{"compound": "La₃ZnSn₃", "space_group": "C2/m", "method": "r²SCAN", "⟨q_Bader⟩(La) [e]": 1.31, "⟨q_Bader⟩(Zn) [e]": -0.30, "⟨q_Bader⟩(Sn) [e]": -1.20}